First-principles data

Crystal & Symmetry & System & Functional & Remark & Result & measured \\
\hline
Sb3GaSe3STe2 & Cm & - & rVV10 & - & enthalpy of formation -0.26 eV per atom & - \\
NaSr2AcTe2Se2 & P2/m & +1% uniaxial strain along [010] & PBEsol & without LO-TO splitting & highest phonon wavenumber at q = 0 (without LO–TO splitting) 174 1/cm & - \\
Au3Cu & Pm-3m & (110) in-plane biaxial strain of +2% & HISS & - & computed energy band gap 0.00 eV & unstrained Au3Cu (ordered L1_2, Pm-3m): band gap 0 eV (metallic, no gap) \\
La2Cu4ZnHg3 & C222 & - & PBEsol & - & theoretical density 10.14 g/cm³; mean nearest-neighbor separation 2.629 angstrom; length of lattice vector a 5.890 angstrom; cell length b 11.27 angstrom; c-axis length 5.913 angstrom; average distance between Zn and its 4 nearest neighbours 2.562 angstrom & - \\
Ir5GaAl4 & P4/mmm & - & PET-MAD-S 1.6 (machine-learned potential) & without LO-TO splitting & highest phonon wavenumber at q = 0 (without LO–TO splitting) 434 1/cm & - \\
AuGa & P-6m2 & - & r2SCAN & - & theoretical density 11.64 g/cm³; mean nearest-neighbor separation 2.681 angstrom; length of lattice vector a 3.961 angstrom; c-axis length 2.799 angstrom; mean distance between the gallium site and the 8 closest atoms 2.711 angstrom & - \\
Hf2Au3Cu & P4mm & - & MACE-MPA-0 (machine-learned potential) & - & c44 45.52 GPa; Poisson's ratio (Voigt–Reuss–Hill average) 0.422 & - \\
MoWAl & Fmm2 & with the lattice vectors of TiWAl & HSE06 & - & computed energy band gap 0.00 eV & - \\
Na2H2I3Br & Fmm2 & - & PBEsol & - & computed minimum direct band gap 3.046 eV & - \\
MgBe3Se3Te & Pmm2 & - & PBEsol & - & enthalpy of formation -0.74 eV per atom & - \\
SrMg2F6 & P-31m & - & r2SCAN+D3(BJ) & - & average volume per atom 13.5 Å³ per atom & - \\
HfNb2 & Cmcm & - & HSE06 & - & enthalpy of formation 0.09 eV per atom & - \\